Compound & Space group & Case & Functional & Remark & Near-Fermi-level density of states (DOS, window half-width ≈ 0.4 eV) [states/eV per atom] \\
\hline
silver tin antimonide AgSnSb & #61 & - & optPBE-vdW & doubtful: the k-mesh, or the interpolation on it, may be too coarse & 0.403 \\
HfTaNb & P3m1 & neutral Nb-on-Ta antisite, 27-atom cell & r²SCAN & - & 1.222 \\
NiAs-type SnPt & #194 & Zr(Sn) defect, 1-in-16 replacement & HSE & - & 0.290 \\
La4Ni3Sb8 & Fmm2 & Ga substituting for Sb (site 3 of 3), 1 in 16 & r2SCAN+SOC & - & 0.519 \\
Mg3Ag2Al7 & R-3m & neutral Al-on-Ag antisite, 48-atom cell & LDA & - & 0.347 \\
ZnCu2GeS2Te2 & #42 & Vac(Ge)^{0} defect, supercell size: 32 atoms & r²SCAN & - & 0.356 \\
TaW3Mo4 & Pmmm & - & GGA-PBEsol & - & 0.474 \\
intermetallic Ag2Cu3 & #84 & Vac(Cu)^{0} defect (next to 4 Ag and 8 Cu), supercell size: 30 atoms & r²SCAN & - & 0.281 \\